First-principles data

a free-standing (001) film of 4 cation layers cut from tetragonal (P42/nmc) ZrO2, indexed on a 3.6 × 3.6 × 5.2 Å cell, with 2 × (O replaced by 2 F) on each face per 26 Å² cell / LDA on r2SCAN+rVV10 geometries (remark: not checked against measurements; the film left that phase as it relaxed, and what it became depends on the search) / excess energy normalised to surface area, averaged over both sides, taking the crystal and free HF and H2O at 0 K as zero: -1.429 J/m2 / total energy referenced to the monoclinic (P21/c) bulk crystal and isolated HF and H2O at T = 0 K: -521.4 meV per cation / substitution energy per O replaced with 2 F, relative to the clean slab, with HF as reactant and H2O as by-product (negative if exothermic): -2.479 eV / magnitude of the vacuum potential step across the slab: 0.00 eV
free-standing (001) slab of polar orthorhombic (Pca21) Hf0.5Zr0.5O2 with 6 cation layers, polar axis: c, cation order: alternating Hf/Zr planes, HCl uptake per face: 1 per 26 Å² cell, face labels: by as-cut polarization / one-shot HSE06 on r2SCAN+rVV10 orbitals and geometries (remark: not checked against measurements; the film left that phase as it relaxed, and what it became depends on the search) / slab energy in excess of the bulk crystal and free HCl at 0 K, divided by the total area of both surfaces: 0.596 J/m2 / energy with respect to the bulk monoclinic (P21/c) phase and isolated HCl at 0 K: 230.8 meV per cation
free-standing (001) slab of polar orthorhombic (Pca21) HfO2 with 4 cation layers, c-axis polarization, 2 H2O added to each side of the slab, in-plane cell area 26 Å² / LDA on r2SCAN+rVV10 geometries (remark: not checked against measurements; includes the effect of the field from its faces' net charge; it may have no barrier to the lower form; only metastable) / slab energy in excess of the bulk crystal and free H2O at 0 K, divided by the total area of both surfaces: -0.353 J/m2 / energy with respect to the bulk monoclinic (P21/c) phase and isolated H2O at 0 K: -95.6 meV per cation
free-standing (100) film of 2 cation layers cut from body-centred tetragonal (P42/mnm) AlN, indices based on a 5.3 × 5.3 × 3.1 Å unit cell, bare surfaces / r2SCAN+rVV10 (remark: not checked against measurements; the film left that phase as it relaxed, and what it became depends on the search) / slab energy in excess of the bulk crystal divided by the total area of both surfaces: 1.612 J/m2 / energy referenced to the bulk hexagonal wurtzite (P63mc) crystal: 893.4 meV per cation / magnitude of the vacuum potential step across the slab: 0.00 eV